Calculations on a Zn atom (neighbours O at 1.90, 2.05, 2.07 and 2.39 Å; H at 1.64 Å; nearest metal Ga at 2.79 Å; 1.64 Å from the defect) at an O vacancy holding one H (charge -1; as H on metal; the missing O was bonded to 3 Ga and 1 Zn; nearest metals Ga at 1.5 Å, Ga at 1.8 Å, Zn at 2.2 Å, Ga at 2.4 Å and Zn at 3.4 Å) in amorphous phase of In-Ga-Zn-O with 1:4:1 cation stoichiometry with HSE06 ΔSCF on r2SCAN geometries (remark: not checked against measurements; a learned potential made the glass; it may ionize in a larger cell; metals trap two of the electrons, and in HSE06 such forms are almost never as stable as charge +1; without the cell's charged background, about 0.2 eV higher per unit of positive charge) yield a core-level Zn 2p binding-energy shift (relative to its element's mean in the defect-free film) of -0.13 eV. With HSE06 (relaxed in HSE06), we obtain for the Cl_O defect in a-In-Ga-Zn-O with a cation ratio of In:Ga:Zn = 5:1:3 (at an O site originally bonded to Zn at 1.99 Å, In at 2.05 Å, In at 2.09 Å, Fermi level at the conduction band minimum, against ½Cl2 and ½O2) (remark: a learned potential made the glass; not checked against measurements; one site in one model; includes a lasting rearrangement of the glass) a formation energy (charge +1) of 0.71 eV. Calculations on an O atom (bonded to 1 In and 2 Ga; 2.58 Å from the defect) at interstitial H (charge -1; as H on metal; nearest metals In at 1.9 Å, In at 2.0 Å, Ga at 3.2 Å, Ga at 3.2 Å and In at 3.5 Å) in amorphous In-Ga oxide (In:Ga = 1:2) with HSE06 on r2SCAN geometries (remark: such values missed their lab check; a learned potential made the glass; usually not the lowest form at this charge; includes a lasting rearrangement of the glass) yield a quadrupole coupling C_Q of ¹⁷O of 5.01 MHz. With BEEF-vdW on rescaled rev-vdW-DF2 geometries, we obtain for a single silver solute atom on a substitutional site 3.0 Å below the (100) surface of molybdenum (remark: the same calculation in rev-vdW-DF2 missed its lab check on pure metals) a substitution energy (Ag taken from solid Ag, Mo returned to solid Mo) of 2.03 eV and a segregation energy (from the like site 4.6 Å deep, negative if this site is favored) of -0.14 eV. Calculations on the reaction RhO(EtCp)* → RhO* + (EtCp)* on Rh(100) with RPBE//rev-vdW-DF2 (remark: this method puts whole depositions too far uphill; a bond is so stretched that an adsorbate may be little more than its pieces) yield a reaction energy (each species adsorbed separately) of -0.39 eV. With HSE06 ΔSCF on r2SCAN geometries, we obtain for a Mg–Hf defect pair (Mg_{Al}–Hf_{Al}) in rhombohedral LaAlO₃ in R-3c (charge 0, atom: Mg with 6 O at 1.95 to 2.01 Å, part of the defect) (remark: such values missed their lab check, which had only other elements; the frozen core may make Mg's shifts 10 to 20% too large) a core-level Mg 2p binding-energy shift (relative to Mg on Al's site at charge -1) of 0.03 eV. Calculations on surface decomposition of AlFI* to AlI* + F* on the Al termination of NiAl(100) with harmonic transition-state theory on r2SCAN+rVV10//rev-vdW-DF2 (remark: the same calculation in rev-vdW-DF2 missed its lab check on barriers) yield a log10 of the forward rate constant in s⁻¹ (200 °C) of 9.0, a log10 of the forward rate constant in s⁻¹ (300 °C) of 9.6, a log10 of the forward rate constant in s⁻¹ (400 °C) of 10.0 and a log10 of the backward rate constant in s⁻¹ (300 °C, per site at unit coverages) of 5.1. Calculations on a Nb monomer on bare ZrN(100) with transition-state theory on rev-vdW-DF2 with r2SCAN+rVV10's prefactor (remark: the same calculation in r2SCAN+rVV10 missed its lab check on barriers; the program warned about an electronic state) yield a rate per path of hopping in the easiest direction (25 °C) of 3.7e-06 s⁻¹, a rate per path of hopping in the easiest direction (100 °C) of 0.015 s⁻¹, a rate per path of hopping in the easiest direction (250 °C) of 210 s⁻¹ and a rate per path of hopping in the easiest direction (400 °C) of 41000 s⁻¹.